First-principles data

* Al₄BaO₇ (space group Pmn2₁): HSE06 hybrid DFT calculated least direct gap 6.26 eV, calculated band gap with spin-orbit coupling 6.06 eV